r2SCAN+rVV10 gives the (001) surface of BaTeO3 in P21/m an electron affinity Eea calculated with a semilocal XC functional of 2.20 eV and a semilocal ionisation potential IP = E_vac − EV of 5.24 eV. r²SCAN predicts that the (001) surface of Sr2SmBiO6 in P21/c (remark: from the mean of two faces 1.1 eV apart; about 1.2 eV more on a face of like energy; 4f levels left out) has an electron affinity Eea calculated with a semilocal XC functional of 2.42 eV and a semilocal ionisation potential IP = E_vac − EV of 5.22 eV.